We ran HSE06 on a Si vacancy near the interface of SiO2 on relaxed Si0.25Ge0.75(001) (8.0 Å into the Si0.25Ge0.75 from interface 1, at a site bonded to 3 Ge + 1 Si) (remark: one site in one model; one charge is only metastable; includes a wider rearrangement of the stack; not converged with the cell's size; this method missed its lab check) and found that its (-2/-3) charge transition level above the VBM of Si$_{0.25}$Ge$_{0.75}$ is 0.84 eV, its depth of the (-2/-3) level below the Si$_{0.25}$Ge$_{0.75}$ conduction band minimum is -0.01 eV, its E(-2/-3) − E$_V$, with E$_V$ of amorphous SiO$_2$ is 5.21 eV, its conduction band minimum of amorphous SiO$_2$ minus the (-2/-3) charge transition level is 2.26 eV, its (-3/-4) charge transition level above the VBM of Si$_{0.25}$Ge$_{0.75}$ is 1.14 eV and its depth of the (-3/-4) level below the Si$_{0.25}$Ge$_{0.75}$ conduction band minimum is -0.31 eV.